First-principles data

- trigonal Te, Fe in an interstitial position, chemical potentials referenced to the elemental phases: rev-vdW-DF2 with HSE06 band edges (remark: an unsure finite-size correction; a lower state may be missing; not checked against measurements) defect formation energy at mid-gap 1.19 eV, lowest-formation-energy charge state at midgap 1 e
- O interstitial in the interfacial region of Al2O3 on Ga-terminated (001) GaAs, 0.5 Å into the GaAs from interface 2, the lower cation-terminated (001) face of GaAs against Al2O3, bonded to 1 As + 1 Ga at charge 0, bonded to 1 Al + 2 Ga at charge -2: HISS (remark: one site in one model; a metastable level in HSE06; its depth differs with its charge; the same calculation in HSE06 missed its lab check) energy of the -1/-2 transition level relative to the valence-band edge of GaAs 0.62 eV
- NiCl2_ad on the NiSi(111) facet terminated by both Ni and Si and already bearing Cl adatoms at an areal density of 6.9 nm⁻², lateral cell area: 1.16 nm²: rev-vdW-DF2 (remark: the layer rearranges into a higher form than its reference, and a lower one may exist) q_Bader(ads) -0.97 e, work function change upon adsorption, ΔΦ 0.06 eV, ω_max of the adsorbate (harmonic) 359 cm⁻¹
- sinoite (N2OSi2), complex formed by a vacant N site and a C-on-N substitution, at the energy minimum of the migration path: HSE06 hybrid DFT (remark: a rival form or path lies close; not checked against measurements) P_min (q = 0), lowest principal value of the elastic dipole tensor Pij (P > 0 for expansion) -6.0 eV, second-largest principal component of the elastic dipole tensor for charge state 0 (positive if the defect expands the lattice) 1.4 eV, largest eigenvalue of the defect force-dipole tensor at charge 0 (positive when the defect expands the lattice) 8.7 eV
- monoclinic HfO2, complex formed by H in an interstitial position and a La-on-Hf substitution, charge -2, atom: Hf with 7 O at 1.98 to 2.33 Å and 1 H at 2.10 Å, 2.1 Å from the defect: r2SCAN ΔSCF (remark: such values missed their lab check, which had only other elements; the frozen core may make Hf's shifts 10 to 20% too large) Hf 4f core-level shift (CLS) referenced to the ideal bulk crystal -0.68 eV, initial-state component of the hafnium 4f XPS chemical shift, referenced to the defect-free host -0.55 eV, core-hole screening component of the hafnium 4f XPS chemical shift vs. the defect-free crystal -0.13 eV
- the aqueous cleavage of the Si-O bond of SiF3-OSiH3 (a cluster model of SiO2) by OH⁻, 1 further explicit water, etchant at 1 mol/L, associative path: ωB97M-V/SMD//B3LYP-D4 (remark: this method missed its lab check; no saddle was found, so a constrained structure stands in for it; with so few waters the separated reactants lie too high, so the etchant seems too reactive) Gibbs energy of activation for TS1 measured from the separated reactants (Si-O formation and H transfer, 25 °C) 28.4 kJ mol⁻¹
- 4H-SiC (P63mc), S on C's site next to S on C's site, 4H polytype, charge +1, spin 1/2, on the hexagonal site of C and the quasi-cubic site of C, about Cs symmetry, nucleus: Si with 3 C at 1.84 to 1.86 Å and 1 S at 2.29 Å, with the most spin: DD-PBE0 on HSE06 geometries spin-up minus spin-down electron count in the atom's Voronoi cell 0.234 electrons
- MoCl5 adsorbed on Si-terminated tetragonal MoSi2(112) precovered with 6.5 CH3 per nm², 1.24 nm² cell: RPBE//rev-vdW-DF2 (remark: the same calculation in rev-vdW-DF2 missed its lab check on clean surfaces; the surface itself rearranges; includes a transfer of charge that depends on the cell, and is probably overstated; it may split as it lands; the layer has a lower arrangement that the search missed; may include a further rebuilding of the surface) adsorption energy E_ads (negative = bound) -0.16 eV
- dissociation of adsorbed CHCC into adsorbed CCC and H on the Co/Si-terminated CoSi2(110) surface: rev-vdW-DF2 C-H separation at the saddle point for the dissociating bond 1.77 angstrom, absolute value of the transition-state imaginary frequency, frozen slab 774 cm⁻¹, q_Bader(ads) at the TS -1.71 e, zero-point energy correction to the forward activation energy -0.17 eV
- initially clean anatase TiO2(001) after adsorption of 1.6 HF/nm², reaction HF(g) → HF(surface, split or whole), A = 1.28 nm² per surface cell: HSE06//r2SCAN+rVV10 (remark: not checked against measurements; a rebuilt layer, which a real surface needn't reach; the starting surface has a lower form) average ΔE of reaction over the coverage range from 0.8 per nm² to the present coverage -2.43 eV
- added oxygen atom in amorphous NbN, single cell, lowest-energy site, Nb neighbors at 2.16, 2.20, 2.25 and 2.33 Å, no ZPE: RPBE on rescaled r2SCAN geometries (remark: not checked against measurements; a learned potential made the glass) energy change per atom on dissolving from triplet O2 gas into the most stable site -3.43 eV
- indium interstitial close to the amorphous HfO2/amorphous In3GaZn2O8 interface, 0.7 Å from interface 1 on the amorphous In3GaZn2O8 side, 5 O neighbours at q = +3, 1 Hf, 3 O and 1 Zn neighbours at q = +1: r2SCAN meta-GGA (remark: one site in one model; shallow levels aren't counted) charge state stable throughout the band gap of amorphous In3GaZn2O8 3 e
- ZnO(0001) (wurtzite, hydroxylated, 5.6 bridging OH/nm²), O atom (in CHO; bonded to C, and to Zn of the surface) of reacted HCOOH (split into OH (on Zn) and CHO (on O and Zn)), areal coverage of 0.92 per square nanometer: PBEsol ΔSCF on r2SCAN+rVV10 geometries (remark: not checked against measurements; the slab has an unscreened polarization field; other products may be lower) O 1s binding energy minus that of O bonded to C in gaseous HCOOH -3.40 eV
- α-cristobalite SiO2(101) surface with 4.9 single silanol groups per nm², band of the free O-H stretch of hydrogen-bonded OH2 bonded to Mg (one mode per cell) at the reacting site before the step Mg-O-H* + Hf(NMe2)4 → Mg-O-Hf(NMe2)3* + HNMe2 (earlier: MgCp2 binds at O-H and loses Cp as CpH, then H2O replaces the grafted group's Cp with OH, releasing CpH), A_cell = 1.6 nm²: rev-vdW-DF2 (remark: other bonds also changed, which the equation doesn't show) mean length of the bonds involved in the stretch 0.971 angstrom
- hafnon (HfO4Si), Sb-on-Hf substitution, charge 0, spin 1/2, about D2d symmetry, nucleus: O with 1 Si at 1.62 Å, 1 Hf at 2.11 Å and 1 Sb at 2.31 Å, 2.31 Å from the atom with the most spin, mean of 4 alike: HSE06 hybrid DFT (remark: this charge is never the stable one) ¹⁷O isotropic hyperfine coupling constant -21.8 MHz, ¹⁷O anisotropic hfi parameter (A∥ − a)/2 -9.02 MHz, quadrupolar coupling constant χ of oxygen-17 3.29 MHz, EFG asymmetry parameter η 0.65, spin-up minus spin-down electron count in the atom's Voronoi cell 0.054 electrons, s-orbital spin population in the atom's PAW sphere 0.003 electrons
- the reaction Ru(acac)3* → Ru(acac)2* + acac* on Ru(10-15) precovered with 5.9 CO per nm², 1.69 nm² cell, acac: acetylacetonate: harmonic transition-state theory on r2SCAN+rVV10//rev-vdW-DF2 (remark: the same calculation in rev-vdW-DF2 missed its lab check on clean surfaces' barriers; may be too fast, as any rise to the separated fragments isn't counted) log10 of the rate constant of the forward reaction in s⁻¹ at 200 °C 8.5, log10 of the rate constant of the forward reaction in s⁻¹ at 300 °C 9.3, log10 of the rate constant of the forward reaction in s⁻¹ at 400 °C 10.0